formula & symmetry & case & functional & remark & result & measured \\
\hline
Mg$_{2}$Zn$_{5}$FeSe$_{4}$Te$_{4}$ & P3m1 & far pair & SevenNet-l3i5 (machine-learned potential) & doubtful: the cells may differ in a second way, such as a distortion that only some of them made, so their differences needn't come from the stated change & pair interaction energy (negative = attractive) -0.028 eV & - \\
Ti$_{2}$RhSi$_{2}$ (1 0 0) surface & P4/mbm & 6.1 Å film & optB86b-vdW & - & electron work function 4.31 eV & - \\
Mn$_{2}$Bi$_{3}$ (10$\bar{1}$1) surface & R$\bar{3}$c & 8.5 Å film & HSE12 & - & net magnetization 1.67 μ_B/atom & - \\
Bi$_{2}$Ge$_{3}$O$_{9}$ & P6$_{3}$/m & oxygen-site carbon (next to 1 Ge), 1 in 18 & LDA & - & total spin magnetic moment of the cell 2 μB; maximum atom-resolved spin moment 1.334 μB & - \\
stannite Cu$_{2}$HgSnSe$_{4}$ & - & tin-site beryllium, 1 in 4 & GGA-PBEsol & - & ΔE$_{sub}$ -0.04 eV & - \\
Na$_{2}$TlInS$_{4}$ & P2/m & neutral thallium vacancy, 32-atom cell & LAK & - & total spin magnetic moment of the cell 3 μB; maximum atom-resolved spin moment 0.269 μB & - \\
At$_{2}$BrCl$_{5}$ & Cm & - & rVV10 & - & average Cl nearest-neighbor distance 2.585 Å; average Br nearest-neighbor distance 2.932 Å & - \\
Ba$_{2}$In$_{5}$Ga$_{3}$ & C222 & indium-site cadmium (site 2 of 4), 1 in 15 & PET-MAD-S 1.6 (machine-learned potential) & - & ΔE$_{sub}$ 0.06 eV & - \\
Ba$_{2}$Pd$_{4}$ZnAs$_{3}$ & P$\bar{4}$m2 & - & HSE & - & N(E) within ~0.4 eV of E$_{F}$ 0.378 states/eV per atom & - \\
Cu$_{2}$ZnSiS$_{4}$ & Pc & silicon-site gallium, 1 in 4 & HSE & doubtful: it includes the strain energy of another functional's geometry & ΔE$_{sub}$ 0.93 eV & - \\
W$_{2}$TiMoS$_{8}$ & Pmm2 & - & GFN1-xTB (tight binding) & doubtful: it relaxed to a cell whose proportions differ from the given one's by over 8% & N(E) within ~0.4 eV of E$_{F}$ 0.365 states/eV per atom & - \\
AuCu2Zn & Pmmm & Ga substituting for Cu, 1 in 16 & r²SCAN & - & ΔE$_{sub}$ 0.03 eV & - \\
ZnInGeN3 & P21 & - & GGA-PBEsol & - & calculated maximum bandgap in the neighbourhood of the Fermi energy 0.862 eV; calculated gap between the highest occupied and lowest unoccupied levels 0.862 eV & - \\
HfN & P$\bar{6}$2m & - & AM05 & - & N(E) within ~0.4 eV of E$_{F}$ 0.520 states/eV per atom & - \\
V$_{2}$Pd$_{9}$Bi & P4/mmm & neutral palladium vacancy (site 1 of 4), 24-atom cell, from the pure elements & SevenNet-0 (machine-learned potential) & - & formation enthalpy 0.45 eV & - \\
Co$_{8}$Al (0 0 1) surface & I4/mmm & 7.0 Å film & GGA-PBEsol & - & electron work function 4.73 eV & - \\
HfNb2VN4 & P3m1 & (11-20) surface, 5.9 Å film & r²SCAN & - & N(E) within ~0.2 eV of E$_{F}$ 0.389 states/eV per atom; spin polarization near E$_{F}$ 6.72 % & - \\
RbTlCdSe$_{2}$ (0 1 0) surface & C2/m & 4.4 Å film & HSE & - & calculated band-gap energy 2.71 eV & - \\
Nb$_{6}$FePd & Pm$\bar{3}$ & - & OFR2 & - & N(E) within ~0.4 eV of E$_{F}$ 0.910 states/eV per atom & - \\
La$_{2}$Cu$_{4}$AlSn$_{3}$ & C222 & tin-site indium (4-fold site), 1 in 9 & HSE & - & ΔE$_{sub}$ 0.27 eV & - \\
CrFe5Ni6 & C2/m & neutral Ni-on-Fe antisite (next to 4 Fe and 8 Ni), 24-atom cell & r²SCAN & - & average outward displacement of the defect's nearest neighbors -0.021 Å; max. displacement of host atoms 0.035 Å & - \\
Mg$_{3}$HfNi$_{8}$ & Cm & - & r²SCAN & - & N(E) within ~0.4 eV of E$_{F}$ 0.841 states/eV per atom & - \\
TaO & Pm$\bar{3}$m & - & HISS & - & N(E) within ~0.2 eV of E$_{F}$ 0.151 states/eV per atom & - \\
BaSrSi (1 0 0) surface & Pnma & 8.4 Å film & HSE & - & conduction band minimum below the vacuum level 1.66 eV & - \\
La$_{2}$GaSi$_{5}$ & Amm2 & - & PET-MAD-S 1.6 (machine-learned potential) & - & Debye temperature (elastic) 352.3 K & - \\
Zr$_{2}$TiS$_{4}$Se$_{2}$ & Cm & - & r2SCAN+D3(BJ) & - & heat of formation -1.65 eV per atom & - \\
LiZrNiIn & F$\bar{4}$3m & neutral zirconium vacancy, 32-atom cell, from the pure elements & GGA-PBEsol & - & formation enthalpy 1.98 eV & - \\
Ba$_{3}$Pd$_{4}$Au$_{4}$ & I$\bar{4}$2m & neutral barium vacancy, 33-atom cell, from the pure elements & PET-OMAD-S (machine-learned potential) & - & formation enthalpy 2.95 eV & - \\
CdHgSSe & Cm & neutral sulfur vacancy (site 4 of 4), 32-atom cell, from the pure elements & PBEsol+D3 & doubtful: it includes the strain energy of another functional's geometry & formation enthalpy 3.42 eV & - \\
VHfTaC$_{3}$ (1 0 0) surface & I4mm & 4.7 Å film & r²SCAN & - & mean distance to the closest neighbouring atom 2.104 Å; distance between the top and bottom atomic planes of the slab 3.263 Å; shortest interatomic distance 1.965 Å & - \\
Ti$_{2}$InN MAX phase (11$\bar{2}$0) surface & - & 6.1 Å film & HSE & - & calculated band-gap energy 0.00 eV & bulk Ti2InN (Cr2AlC type, P63/mmc): band gap 0 eV (a metal, no gap) \\
AlGaSeSTe & Cc & - & SevenNet-0 (machine-learned potential) & - & volume per atom 28.6 A^3/atom & - \\